First-principles data

At the PBEsol on HSE06 geometries level, the boron–gallium complex (B_{Ga}–Ga_{As}) in zinc-blende GaAs in F-43m (charge -1, spin 1/2, about Cs symmetry, nucleus: As with 4 Ga at 2.46 Å, 8.01 Å from the atom with the most spin, mean of 2 alike) shows a site spin magnetisation (Voronoi-cell integration) of 0.023 electrons.

According to r2SCAN on HSE06 geometries, Au on Si's site next to Sb on Si's site in diamond cubic Si in Fd-3m (charge 0, spin 1, about C3v symmetry, nucleus: Si with 3 Si at 2.31 to 2.35 Å and 1 Au at 2.39 Å, 2.39 Å from the atom with the most spin, mean of 3 alike) (remark: the ground state is unsure) has a site spin magnetisation (Voronoi-cell integration) of 0.247 electrons.

At the r2SCAN on HSE06 geometries level, a cobalt dopant on a hafnium site (Co_{Hf}) in HfZrO4 in Pc (polar orthorhombic phase, Hf and Zr in alternate (001) planes, charge 0, spin 5/2, about C1 symmetry, nucleus: Hf with 7 O at 2.01 to 2.35 Å, 3.97 Å from the atom with the most spin) (remark: a lower, rearranged state exists) shows a site spin magnetisation (Voronoi-cell integration) of -0.007 electrons.

At the HSE06 level, the aluminum–tantalum complex (Al_{Hf}–Ta_{Hf}) in monoclinic HfO2 in P21/c (charge -1, spin 1/2, about C1 symmetry, nucleus: Ta with 7 O at 2.02 to 2.23 Å, part of the defect and with the most spin) shows a site spin magnetisation (Voronoi-cell integration) of 0.656 electrons, a l = 0 projected spin population in the atom's PAW sphere of 0.077 electrons, an integrated p spin density inside the atomic PAW sphere of 0.002 electrons, a Nd↑ − Nd↓ in the atom's PAW sphere of 0.645 electrons and a f-projected spin magnetization within the atom's PAW sphere of 0.001 electrons.

According to HSE06, the germanium–yttrium complex (Ge_{La}–Y_{La}) in A-type La2O3 (charge 0, spin 1/2, about Cs symmetry, nucleus: La with 7 O at 2.38 to 2.78 Å, 3.93 Å from the atom with the most spin, mean of 2 alike) (remark: this charge is never the stable one) has a site spin magnetisation (Voronoi-cell integration) of 0.005 electrons, a Nd↑ − Nd↓ in the atom's PAW sphere of 0.002 electrons and a f-projected spin magnetization within the atom's PAW sphere of 0.001 electrons.

At the r2SCAN on HSE06 geometries level, the arsenic–carbon complex (As_{C}–C_{i}) in cubic diamond (C) (charge +2, spin 1/2, about Cs symmetry, nucleus: C with 4 C at 1.48 to 1.58 Å, 2.2 Å from the atom with the most spin, mean of 2 alike) shows a site spin magnetisation (Voronoi-cell integration) of 0.019 electrons.

At the r2SCAN on HSE06 geometries level, a defect pair of a vanadium dopant on a silicon site and a hydrogen interstitial defect in 4H-SiC in P63mc (4H polytype, charge +1, spin 1/2, on the quasi-cubic site of Si, about C1 symmetry, nucleus: V with 1 H at 1.85 Å, 4 C at 1.89 to 2.19 Å and 3 Si at 2.55 to 2.62 Å, part of the defect and with the most spin) shows a site spin magnetisation (Voronoi-cell integration) of 0.897 electrons.

At the PBEsol on HSE06 geometries level, the tin–copper complex (Sn_{Si}–Cu_{i}) in alpha-quartz SiO2 (charge 0, spin 1/2, about C1 symmetry, nucleus: Si with 4 O at 1.59 to 1.62 Å, 3.21 Å from the atom with the most spin) (remark: this charge is never the stable one) shows a site spin magnetisation (Voronoi-cell integration) of 0.004 electrons.

At the PBEsol on HSE06 geometries level, the oxygen–zinc complex (O_{P}–Zn_{Ga}) in zinc-blende GaP in F-43m (charge -1, spin 1/2, about Cs symmetry, nucleus: P with 4 Ga at 2.35 to 2.39 Å, 2.39 Å from the atom with the most spin) (remark: this charge is never the stable one) shows a site spin magnetisation (Voronoi-cell integration) of 0.052 electrons.

At the DD-PBE0 on HSE06 geometries level, the manganese–fluorine complex (Mn_{Ga}–F_{i}) in alpha-GaN (charge +2, spin 1/2, about Cs symmetry, nucleus: Mn with 4 N at 1.56 to 1.90 Å, part of the defect and with the most spin) (remark: may be spin-contaminated) shows a site spin magnetisation (Voronoi-cell integration) of 1.479 electrons.

At the r2SCAN on HSE06 geometries level, a chromium dopant on a silicon site (Cr_{Si}) in Si2N2O in Cmc21 (charge -2, spin 2, about C1 symmetry, nucleus: Si with 1 O at 1.63 Å and 3 N at 1.64 to 1.74 Å, 3.04 Å from the atom with the most spin) shows a site spin magnetisation (Voronoi-cell integration) of 0.015 electrons.

According to r2SCAN on HSE06 geometries, Ti on Hf's site in HfSiO4 in I41/amd (charge +1, spin 1/2, about C1 symmetry, nucleus: Si with 4 O at 1.61 to 1.67 Å, 1.67 Å from the atom with the most spin) has a site spin magnetisation (Voronoi-cell integration) of -0.010 electrons.

At the HSE06 level, the niobium–silicon complex (Nb_{Zr}–Si_{Zr}) in monoclinic ZrO2 (charge -1, spin 1, about C1 symmetry, nucleus: Nb with 7 O at 2.15 to 2.30 Å, part of the defect and with the most spin) shows a site spin magnetisation (Voronoi-cell integration) of 1.500 electrons, a l = 0 projected spin population in the atom's PAW sphere of 0.009 electrons, an integrated p spin density inside the atomic PAW sphere of 0.012 electrons and a Nd↑ − Nd↓ in the atom's PAW sphere of 1.424 electrons.

According to DD-PBE0 on HSE06 geometries, the phosphorus–silicon complex (P_{In}–Si_{In}) in ZB InP (charge +2, spin 1/2, about Cs symmetry, nucleus: P with 1 Si at 2.28 Å and 2 In at 2.62 Å, with the most spin) has a site spin magnetisation (Voronoi-cell integration) of 0.350 electrons.

According to DD-PBE0 on HSE06 geometries, Ir on Si's site in zinc-blende SiGe in F-43m (an ordered alloy, charge 0, spin 1/2, about C3v symmetry, nucleus: Ge with 1 Ir at 2.39 Å and 3 Si at 2.39 Å, 2.39 Å from the atom with the most spin) has a site spin magnetisation (Voronoi-cell integration) of 0.150 electrons.

At the DD-PBE0 on HSE06 geometries level, the calcium–calcium complex (Ca_{Al}–Ca_{Al}) in wurtzite AlN (charge -1, spin 1/2, about Cs symmetry, nucleus: Al with 4 N at 1.87 to 1.90 Å, 4.5 Å from the atom with the most spin, mean of 2 alike) shows a site spin magnetisation (Voronoi-cell integration) of 0.004 electrons.

At the r2SCAN on HSE06 geometries level, a ruthenium dopant on a titanium site (Ru_{Ti}) in rutile (TiO2) (charge +3, spin 1/2, about Cs symmetry, nucleus: Ti with 6 O at 1.88 to 2.14 Å, 3.68 Å from the atom with the most spin, mean of 4 alike) shows a site spin magnetisation (Voronoi-cell integration) of 0.004 electrons.

According to HSE06, the gallium–hydrogen complex (Ga_{Sn}–H_{i}) in tetragonal rutile SnO2 (charge +1, spin 1/2, about C1 symmetry, nucleus: Sn with 6 O at 2.06 to 2.08 Å, 4.67 Å from the atom with the most spin) has a site spin magnetisation (Voronoi-cell integration) of -0.001 electrons.

At the r2SCAN on HSE06 geometries level, Al on Ga's site next to Be on Ga's site in beta-Ga2O3 in C2/m (charge +1, spin 1, on the Ga site with 4 O at a mean 1.84 Å and the Ga site with 6 O at a mean 2.00 Å, about C1 symmetry, nucleus: Ga with 4 O at 1.81 to 1.93 Å, 3.37 Å from the atom with the most spin) shows a site spin magnetisation (Voronoi-cell integration) of -0.007 electrons.

At the HSE06 level, a silver interstitial defect (Ag_{i}) in beta-Si3N4 (charge 0, spin 1/2, about C3h symmetry, nucleus: Si with 4 N at 1.73 to 1.74 Å, 6.05 Å from the atom with the most spin, mean of 6 alike) shows a site spin magnetisation (Voronoi-cell integration) of 0.001 electrons.

According to r2SCAN on HSE06 geometries, N on O's site next to P on Si's site in ZrSiO4 in I41/amd (charge +1, spin 1/2, about Cs symmetry, nucleus: P with 3 O at 1.54 Å and 1 N at 1.63 Å, part of the defect, 1.63 Å from the atom with the most spin) has a site spin magnetisation (Voronoi-cell integration) of 0.009 electrons.

At the HSE06 level, an osmium dopant on a gallium site (Os_{Ga}) in InGaZnO4 in P2/m (Ga and Zn ordered in rows, charge 0, spin 3/2, about Cs symmetry, nucleus: Os with 5 O at 1.95 to 2.22 Å, part of the defect and with the most spin) shows a site spin magnetisation (Voronoi-cell integration) of 2.204 electrons, a l = 0 projected spin population in the atom's PAW sphere of 0.219 electrons, an integrated p spin density inside the atomic PAW sphere of 0.025 electrons, a Nd↑ − Nd↓ in the atom's PAW sphere of 2.026 electrons and a f-projected spin magnetization within the atom's PAW sphere of -0.005 electrons.

At the HSE06 level, the phosphorus–vacancy complex (P_{Ge}–V_{Ge}) in Ge-I (at the measured lattice, charge 0, spin 1/2, about Cs symmetry, nucleus: Ge with 4 Ge at 2.44 to 2.47 Å, 4.18 Å from the atom with the most spin, mean of 2 alike) (remark: probably depends on the cell's size; sensitive to the k-mesh) shows a site spin magnetisation (Voronoi-cell integration) of 0.039 electrons, a l = 0 projected spin population in the atom's PAW sphere of 0.002 electrons, an integrated p spin density inside the atomic PAW sphere of 0.022 electrons and a Nd↑ − Nd↓ in the atom's PAW sphere of 0.001 electrons.

According to DD-PBE0 on HSE06 geometries, a gold dopant on an indium site (Au_{In}) in bixbyite In2O3 (charge +1, spin 1/2, on the In site with 6 O at a mean 2.18 Å, about Ci symmetry, nucleus: In with 6 O at 2.13 to 2.23 Å, 3.87 Å from the atom with the most spin, mean of 2 alike) (remark: this charge is never the stable one) has a site spin magnetisation (Voronoi-cell integration) of 0.002 electrons.